PBEsol gives the (10-10) surface plane of 2H-gallium(III) antimonide (film 11.2 angstroms in thickness) a CBM depth below vacuum of 4.11 eV. When GaSb (zinc blende, F-43m) is measured, the electron affinity is 4.06 eV.
PBE gives the (11-20) surface plane of ilmenite magnesium metastannate (film 10.7 angstroms in thickness) a CBM depth below vacuum of 5.43 eV.
r2SCAN predicts that an atomically thin sheet of Ge$_4$H (H → Br in the outermost H layer) has a CBM depth below vacuum of 5.48 eV.
PBEsol gives the (10-10) surface plane of ordered Al$_{0.5}$Ga$_{0.5}$N (R-3m) (film 3.4 angstroms in thickness) a CBM depth below vacuum of 4.95 eV.